Computed values

monoclinic B2 Eu1 O4 (space group C2/c), U: 5, valence: 2 by r2SCAN+U, with Eu²⁺ and U = 5 eV -> highest filled 4f level in r2SCAN+U 3.0 eV, position of the lowest unoccupied 4f level (r2SCAN+U) 13.6 eV
Ca2YbRuO6 (space group P21/c), U: 5, valence: 3 by r2SCAN+U, with Yb³⁺ and U = 5 eV -> highest filled 4f level in r2SCAN+U -3.2 eV, position of the lowest unoccupied 4f level (r2SCAN+U) 2.7 eV
tetragonal Al2 Cl1 O4 Yb1 (space group P4/mmm), U: 5, valence: 3 by r2SCAN+U, with Yb³⁺ and U = 5 eV -> highest filled 4f level in r2SCAN+U -3.3 eV, position of the lowest unoccupied 4f level (r2SCAN+U) 2.5 eV
trigonal Eu1 Ge1 O6 Ta1 (space group P312), U: 5, valence: 3 by r2SCAN+U, with Eu³⁺ and U = 5 eV -> highest filled 4f level in r2SCAN+U -3.8 eV, position of the lowest unoccupied 4f level (r2SCAN+U) 2.1 eV
Sm2Rh3Ga (space group R-3m), U: 5, valence: 3 by r2SCAN+U, with Sm³⁺ and U = 5 eV -> highest filled 4f level in r2SCAN+U -5.3 eV, position of the lowest unoccupied 4f level (r2SCAN+U) 0.2 eV
monoclinic Cs2 Gd1 In1 O4 (space group P2_1), U: 5, valence: 3 by r2SCAN+U, with Gd³⁺ and U = 5 eV -> highest filled 4f level in r2SCAN+U -4.4 eV, position of the lowest unoccupied 4f level (r2SCAN+U) 7.4 eV
orthorhombic Eu1 H3 O3 (space group Pmn2_1), U: 5, valence: 3 by r2SCAN+U, with Eu³⁺ and U = 5 eV -> highest filled 4f level in r2SCAN+U -3.3 eV, position of the lowest unoccupied 4f level (r2SCAN+U) 2.5 eV
tetragonal Eu4 O10 Ti3 (space group I4/mmm), U: 5, valence: 2 by r2SCAN+U, with Eu²⁺ and U = 5 eV -> highest filled 4f level in r2SCAN+U 2.0 eV, position of the lowest unoccupied 4f level (r2SCAN+U) 12.5 eV
trigonal F1 Gd1 O5 Th2 (space group P-3m1), U: 5, valence: 3 by r2SCAN+U, with Gd³⁺ and U = 5 eV -> highest filled 4f level in r2SCAN+U -4.7 eV, position of the lowest unoccupied 4f level (r2SCAN+U) 6.9 eV
Li2SrEuBi2 (space group P-3m1), U: 5, valence: 2 by r2SCAN+U, with Eu²⁺ and U = 5 eV -> highest filled 4f level in r2SCAN+U -2.0 eV, position of the lowest unoccupied 4f level (r2SCAN+U) 8.6 eV
orthorhombic Eu1 I3 La2 O3 (space group Pmmn), U: 5, valence: 3 by r2SCAN+U, with Eu³⁺ and U = 5 eV -> highest filled 4f level in r2SCAN+U -5.1 eV, position of the lowest unoccupied 4f level (r2SCAN+U) 0.7 eV
tetragonal Al4 Mo2 Sm1 (space group I4/mmm), U: 5, valence: 3 by r2SCAN+U, with Sm³⁺ and U = 5 eV -> highest filled 4f level in r2SCAN+U -5.6 eV, position of the lowest unoccupied 4f level (r2SCAN+U) 0.5 eV
Li4CaEuPb2 (space group P4/mmm), U: 5, valence: 2 by r2SCAN+U, with Eu²⁺ and U = 5 eV -> highest filled 4f level in r2SCAN+U -2.3 eV, position of the lowest unoccupied 4f level (r2SCAN+U) 7.8 eV
rhombohedral Eu1 Ga1 O4 Zn1 (space group R3m), U: 5, valence: 3 by r2SCAN+U, with Eu³⁺ and U = 5 eV -> highest filled 4f level in r2SCAN+U -3.4 eV, position of the lowest unoccupied 4f level (r2SCAN+U) 2.4 eV